Compound & Space group & Theory & Result \\
\hline
CuHg$_{2}$GaS$_{4}$ & I$\bar{4}$ & HISS & calculated band gap 1.58 eV \\
Mg$_{2}$Zn$_{4}$S$_{3}$Se$_{3}$ & P2/m & r²SCAN & density 4.904 g/cm³; mean distance to the nearest neighbour 2.551 Å; lattice constant a 6.416 Å; lattice constant b 3.726 Å; lattice constant c 9.112 Å; β of the conventional cell 90.83 ° \\